Calculated properties

We ran r2SCAN on a Zn atom (bonded to 4 O; 3.20 Å from the defect) at an O vacancy (charge 0; the missing O was bonded to 2 In and 1 Zn; nearest metals Zn at 1.2 Å, In at 1.9 Å, In at 2.1 Å, Zn at 3.2 Å and Zn at 3.4 Å) in amorphous In-Zn oxide (In:Zn = 1:3) (remark: such values missed their lab check; a learned potential made the glass) and found that its ⁶⁷Zn quadrupolar coupling constant C_Q is -25.5 MHz and its asymmetry parameter η of the electric field gradient tensor is 0.83.
We ran r2SCAN with semicore states on a Zn atom (bonded to 4 O at 1.99 to 2.01 Å) in amorphous In-Ga-Zn-O (In:Ga:Zn = 1:1:4) (quenched structure 5, no defects) (remark: such values missed their lab check; a learned potential made the glass) and found that its ⁶⁷Zn quadrupolar coupling constant C_Q is -16.4 MHz.
When a Zn atom (bonded to 4 O at 1.92 to 2.08 Å) in amorphous In-Ga-Zn oxide (In:Ga:Zn = 1:3:6) (defect-free, quenched sample 6) is calculated with LAK on r2SCAN geometries (remark: such values missed their lab check; a learned potential made the glass), the ⁶⁷Zn quadrupolar coupling constant C_Q is -24.3 MHz.
We ran LAK on r2SCAN geometries on a Zn atom (bonded to 4 O at 1.90 to 2.09 Å) in amorphous ternary oxide containing gallium and zinc in a mole ratio of 2 to 1 (quenched structure 8, no defects) (remark: such values missed their lab check; a learned potential made the glass) and found that its ⁶⁷Zn quadrupolar coupling constant C_Q is 25.8 MHz.
When a Zn atom (bonded to 4 O; 4.00 Å from the defect) at an O vacancy (charge +2; the missing O was bonded to 2 Ga and 1 Zn; nearest metals Ga at 1.9 Å, Zn at 2.6 Å, Ga at 2.6 Å, Ga at 3.3 Å and Zn at 3.4 Å) in amorphous In-Ga-Zn oxide (In:Ga:Zn = 1:3:2) is calculated with LAK on r2SCAN geometries (remark: such values missed their lab check; a learned potential made the glass), the ⁶⁷Zn quadrupolar coupling constant C_Q is 28.1 MHz.
We ran LAK on r2SCAN geometries on a Zn atom (bonded to 5 O; 3.24 Å from the defect) at interstitial H (charge -1; as a hydroxyl; nearest metals Ga at 2.4 Å, In at 2.6 Å, In at 2.7 Å, In at 2.7 Å and In at 3.2 Å) in amorphous In-Ga-Zn-O (In:Ga:Zn = 10:1:1) (remark: such values missed their lab check; a learned potential made the glass; metals trap two of the electrons, and in HSE06 such forms are almost never as stable as charge +1; includes a lasting rearrangement of the glass) and found that its ⁶⁷Zn quadrupolar coupling constant C_Q is 33.7 MHz.
We ran r2SCAN on a Zn atom (bonded to 4 O; 3.44 Å from the defect) at interstitial H (charge +1; as a hydroxyl; nearest metals Ga at 2.4 Å, Zn at 2.6 Å, Ga at 2.7 Å, Ga at 3.3 Å and In at 3.4 Å) in amorphous In-Ga-Zn-O (In:Ga:Zn = 1:2:1) (remark: such values missed their lab check; a learned potential made the glass) and found that its ⁶⁷Zn quadrupolar coupling constant C_Q is 44.0 MHz and its asymmetry parameter η of the electric field gradient tensor is 0.52.
We ran HSE06 on r2SCAN geometries on a Zn atom (bonded to 4 O; to 5 O without the defect; 3.26 Å from the defect) at an O vacancy (charge +2; the missing O was bonded to 2 In and 2 Zn; nearest metals In at 2.4 Å, In at 2.4 Å, Zn at 2.5 Å, Zn at 2.5 Å and Zn at 2.8 Å) in amorphous In-Zn oxide (In:Zn = 1:2) (remark: such values missed their lab check; a learned potential made the glass; includes a lasting rearrangement of the glass) and found that its ⁶⁷Zn quadrupolar coupling constant C_Q is 14.6 MHz.
When a Zn atom (bonded to 4 O; 3.94 Å from the defect) at an O vacancy holding two H (charge +2; as one H on metal and a hydroxyl; the missing O was bonded to 3 In; nearest metals In at 1.9 Å, In at 2.3 Å, In at 2.7 Å, Zn at 3.3 Å and Zn at 3.4 Å) in amorphous In-Zn oxide (In:Zn = 1:1) is calculated with LAK on r2SCAN geometries (remark: such values missed their lab check; a learned potential made the glass; includes a lasting rearrangement of the glass), the ⁶⁷Zn quadrupolar coupling constant C_Q is 35.9 MHz.
When a Zn atom (bonded to 4 O at 1.92 to 1.98 Å) (the higher in coupling of 2 such) in amorphous ternary oxide containing indium and zinc in a mole ratio of 1 to 5 (quenched structure 3, no defects) is calculated with r2SCAN with semicore states (remark: such values missed their lab check; a learned potential made the glass), the ⁶⁷Zn quadrupolar coupling constant C_Q is 13.1 MHz.
We ran LAK on r2SCAN geometries on a Zn atom (bonded to 5 O; 3.35 Å from the defect) at interstitial H (charge -1; as H on metal; nearest metals Zn at 1.6 Å, Zn at 2.0 Å, Zn at 2.4 Å, Ga at 2.5 Å and Ga at 2.9 Å) in amorphous ternary oxide containing gallium and zinc in a mole ratio of 1 to 2 (remark: such values missed their lab check; a learned potential made the glass; usually not the lowest form at this charge; includes a lasting rearrangement of the glass) and found that its ⁶⁷Zn quadrupolar coupling constant C_Q is -10.5 MHz.
We ran LAK on r2SCAN geometries on a Zn atom (bonded to 5 O; 3.44 Å from the defect) at an O vacancy (charge +2; the missing O was bonded to 1 In and 2 Ga; nearest metals Ga at 2.0 Å, In at 2.6 Å, Zn at 2.8 Å, Ga at 2.8 Å and Ga at 3.2 Å) in a-InGaZnO4 at a low density of 5.24 g/cm³ (remark: such values missed their lab check; a learned potential made the glass; includes a lasting rearrangement of the glass) and found that its ⁶⁷Zn quadrupolar coupling constant C_Q is -14.1 MHz.
We ran HSE06 on r2SCAN geometries on a Zn atom (bonded to 4 O; 2.40 Å from the defect) at interstitial H (charge -1; as a hydroxyl; nearest metals Zn at 2.4 Å, Ga at 2.5 Å, Ga at 2.6 Å, Zn at 2.6 Å and Ga at 2.9 Å) in amorphous ternary oxide containing gallium and zinc in a mole ratio of 1 to 1 (remark: such values missed their lab check; a learned potential made the glass; metals trap two of the electrons; the sign means little, as η is near 1) and found that its ⁶⁷Zn quadrupolar coupling constant C_Q is 16.4 MHz.
We ran HSE06 on r2SCAN geometries on a Zn atom (bonded to 4 O; 3.57 Å from the defect) at an O vacancy holding two H (charge +2; as one H on metal and a hydroxyl; the missing O was bonded to 3 Ga; nearest metals Ga at 1.8 Å, Ga at 2.0 Å, Ga at 2.2 Å, Ga at 3.1 Å and Zn at 3.6 Å) in amorphous ternary oxide containing gallium and zinc in a mole ratio of 5 to 1 (remark: such values missed their lab check; a learned potential made the glass) and found that its ⁶⁷Zn quadrupolar coupling constant C_Q is -26.6 MHz.
When a Zn atom (bonded to 4 O; 3.79 Å from the defect) at an O vacancy with one H 2.2 Å away (charge -1; as H on metal; the missing O was bonded to 1 Ga and 2 Zn; the metals nearest to the vacant site are In at 1.6 Å, In at 1.8 Å, Ga at 2.5 Å, Zn at 2.6 Å and Zn at 3.2 Å) in amorphous In-Ga-Zn oxide (In:Ga:Zn = 2:1:3) is calculated with HSE06 on r2SCAN geometries (remark: such values missed their lab check; a learned potential made the glass; the structure isn't a minimum in HSE06; metals trap two of the electrons, and in HSE06 such forms are almost never as stable as charge +1; includes a lasting rearrangement of the glass), the ⁶⁷Zn quadrupolar coupling constant C_Q is 28.2 MHz.
We ran LAK on r2SCAN geometries on a Zn atom (bonded to 4 O at 1.90 to 2.00 Å) in amorphous Ga-Zn oxide (Ga:Zn = 1:5) (defect-free, quenched sample 7) (remark: such values missed their lab check; a learned potential made the glass) and found that its ⁶⁷Zn quadrupolar coupling constant C_Q is -11.7 MHz.